First-principles data

crystal	space group	theory	remark	net moment [μB/atom]
Ba₄SbSn	I4mm, tetragonal	r²SCAN+rVV10	the magnetic order is undecided	0.1